crystal	space group	method	remark	result
Mn<sub>6</sub>Mo<sub>2</sub>Si<sub>3</sub>W	C2/m, monoclinic	SevenNet-l3i5 (machine-learned potential)	-	ΔE<sub>f</sub> -0.25 eV per atom
C<sub>10</sub>H<sub>10</sub>F<sub>6</sub>IN<sub>2</sub>P	C2/m, monoclinic	HSE06+D3(BJ)	doubtful	harmonic average of the effective mass of holes over crystal directions 1.594 m_0